Simulation summary

Q: What does PBEsol ΔSCF on r2SCAN+rVV10 geometries give for a surface Hf atom (bonded to 6 O, and to O of the adsorbate; 1.6 Å below the adsorbate-free surface's top heavy atom) beside reacted acetic acid (split into C2H3O2 (on Hf) and H (on N)) on HfO2(001) (monoclinic, aminated, 3.8 bridging NH2 + 3.8 bridging OH per nm²) (surface coverage 0.95 nm⁻²) (remark: its lab check passed, but had no case like this; the surface is metastable, as it has a lower form; other products may be lower; less sure for a transition metal in a compound)?
A: The ΔEB(Hf 4f7/2) relative to the substrate line is 0.14 eV.